First-principles data

Q: What does N12-SX give for C14H24N2NiO15P4 (C2/c, no. 15)?
A: The calculated bandgap is 4.05 eV.

Task: estimate the HSE06+D3(BJ) result for W3TaS2Se4Te2 (P3m1) (P3m1 order with 8% unlike pairs).
Answer: calculated bandgap 0.00 eV

Task: estimate the SCAN result for Ag2HgSiS4 (Pmn21, no. 31) ((001) biaxial strain, ε = -4.5%).
Answer: calculated Eg^dir 0.825 eV

Task: estimate the DFT-LDA result for BaMn2PAs (I4mm, no. 107) (remark: doubtful: it includes the strain energy of another functional's geometry).
Answer: E_f -0.68 eV atom⁻¹

Task: estimate the GAM result for Mg4La2AuAg (Amm2, no. 38) (+3.6% (010) biaxial strain, out-of-plane dimension fixed).
Answer: calculated bandgap 0.00 eV

Q: What does rev-vdW-DF2 give for Ba2SBr2 (R-3m, no. 166)?
A: The average volume per atom is 37.4 Å³ per atom.

Task: estimate the MACE-MPA-0 (machine-learned potential) result for ZrTa2Si2 (P4/mbm, no. 127).
Answer: E_f -0.61 eV atom⁻¹

Task: estimate the HSE06 hybrid DFT result for K4Ag3AuZr2S8 (C2, no. 5).
Answer: calculated bandgap 2.63 eV